Computed values

CaPbI₄ (calcium lead iodide) [C2/m] by r2SCAN+rVV10 → volume 41.4 Å^3/atom
CsSc₂O₂N [P-3m1] by r2SCAN+rVV10 → bulk modulus 132 GPa
Ba₃GaTe₄Br [I4/mcm] by PBEsol → crystallographic density Dx 5.76 g/cc, energy above the convex hull of competing phases 21 meV/atom
InS2 [P-3m1] by optB86b-vdW → magnetization M 0.00 μB per atom
LiRuO₃ (lithium ruthenium oxide) [C2/c] by r2SCAN → crystallographic density Dx 4.71 g/cc, energy above the convex hull of competing phases 25 meV/atom, atomisation energy per atom 4.73 eV/atom
BaLa6Al2ThN6 [Amm2] by r2SCAN → surface energy of the most stable facet and termination 0.71 J/m², WF of the most easily formed facet in its most stable termination 2.00 eV
BaLaZr₃Os₂SnS [P4/nmm], (001) surface plane by PBEsol → surface energy per unit area 0.38 J/m²
intermetallic Ta₄Zn [P2₁/m], (001) surface plane by r2SCAN → surface energy per unit area 1.28 J/m²